{"formula": "AlBr5SeTeY2", "sg": "C2", "xc": "r2SCAN", "crystal density [g/cm^3]": 3.83, "formation energy ΔEcp relative to the most competing phases [meV per atom]": 31, "atomization energy per atom [eV atom⁻¹]": 4.10}